Calculated properties

Crystal & System & Theory & Remark & σ$_{surf}$ along the 4.30 Å cell vector (tension-positive convention) [N/m] & in-plane surface stress normal to the 4.30 Å lattice vector (positive = tensile) [N/m] \\
\hline
unsupported orthorhombic GeO$_{2}$(001) film (α-PbO$_{2}$ type, Pbcn, 4 cation layers) & hkl relative to a 4.3 Å × 5.3 Å × 4.8 Å cell, unpassivated & r²SCAN+rVV10 & not checked against measurements & -1.11 & -5.92 \\